{"compound": "hexagonal La2O3", "space_group": "P-3m1, #164", "system": "chromium incorporated on the lanthanum sublattice (Cr_La), overall spin moment 5 μB when the defect charge is -2, 4 μB when it is -3", "method": "DD-r²SCAN", "remark": "one charge is never the lowest (negative U); the spin is unsure; it has rearranged away from the named sites; from an extrapolated curve; such barriers missed their lab check, and real ones can be far lower", "classical capture barrier from the configuration-coordinate curves (electron capture at charge -2) [eV]": 0.02, "Marcus capture barrier (electron capture at charge -2) [eV]": 0.01}